DFT results

[LAK with a full core hole on r2SCAN geometries] low-density non-crystalline InGaZnO4 (mass density 5.53 g/cm³), O atom (neighbours Ga at 1.83 Å (which has 5 O), In at 2.11 Å (6 O), In at 2.13 Å (5 O)), melt-quench model no. 2, without defects, 1 eV smearing, energy calibration from the experimental ZnO peak position (remark: not checked against measurements; a learned potential made the glass): peak absorption cross section at the oxygen K edge (1st peak out of 4) = 1.06 Mb, σ_abs at O K-edge peak 2 of 4 = 0.63 Mb, absolute height of the 3rd of 4 oxygen K-edge absorption peaks = 0.73 Mb, oxygen K-edge X-ray absorption cross section at peak 4 of 4 = 0.38 Mb